Task: estimate the r2SCAN meta-GGA result for an O atom (bonded to 1 In and 3 Zn; 3.64 Å from the defect) at an O vacancy holding one H (charge +1; as H on metal; the missing O was bonded to 1 In and 3 Zn; nearest metals Zn at 1.9 Å, Zn at 1.9 Å, In at 2.4 Å, Zn at 2.8 Å and In at 3.0 Å) in amorphous indium-zinc oxide (1:2 In:Zn) (remark: such values missed their lab check; a learned potential made the glass; includes a lasting rearrangement of the glass).
Answer: ¹⁷O QCC (C_Q) -1.89 MHz and asymmetry ηQ of the quadrupole coupling tensor 0.55

Task: estimate the r2SCAN meta-GGA result for an O atom (bonded to 1 In, 2 Ga and 1 Zn at 1.89 to 2.20 Å) in amorphous mixed oxide of indium, gallium and zinc in the atomic proportions 1:4:1 (undefected host, quenched structure no. 3) (remark: such values missed their lab check; a learned potential made the glass).
Answer: ¹⁷O QCC (C_Q) 2.19 MHz and asymmetry ηQ of the quadrupole coupling tensor 0.47

Q: What does HSE06 on r2SCAN geometries give for an O atom (bonded to 3 In and 1 Zn at 2.09 to 2.32 Å) in amorphous In-Ga-Zn oxide (In:Ga:Zn = 2:1:3) (defect-free, quenched sample 6) (remark: such values missed their lab check; a learned potential made the glass)?
A: The ¹⁷O QCC (C_Q) is -2.89 MHz.

Q: What does LAK on r2SCAN geometries give for an O atom (neighbours In at 2.05 Å (which has 4 O), In at 2.12 Å (6 O), In at 2.15 Å (6 O); 2.65 Å from the defect) at interstitial H (charge -1; as H on metal; nearest metals In at 2.0 Å, In at 2.1 Å, In at 2.1 Å, In at 2.4 Å and In at 4.0 Å) in amorphous In-Ga oxide (In:Ga = 3:1) (remark: such values missed their lab check; a learned potential made the glass; usually not the lowest form at this charge)?
A: The ¹⁷O QCC (C_Q) is -1.31 MHz and the asymmetry ηQ of the quadrupole coupling tensor is 0.60.

Q: What does r2SCAN meta-GGA give for an O atom (neighbours Zn at 1.91 Å (which has 4 O), Ga at 1.93 Å (5 O), In at 2.06 Å (5 O); 3.18 Å from the defect) at an O vacancy with one H 2.3 Å away (charge -1; as H on metal; the missing O was bonded to 3 In and 1 Ga; the metals nearest to the vacant site are In at 1.9 Å, In at 1.9 Å, Ga at 2.1 Å, In at 2.6 Å and Ga at 3.6 Å) in amorphous InGaZnO4 (remark: such values missed their lab check; a learned potential made the glass; it may ionize in a larger cell; metals trap two of the electrons, and in HSE06 such forms are almost never as stable as charge +1)?
A: The ¹⁷O QCC (C_Q) is 6.01 MHz and the asymmetry ηQ of the quadrupole coupling tensor is 0.73.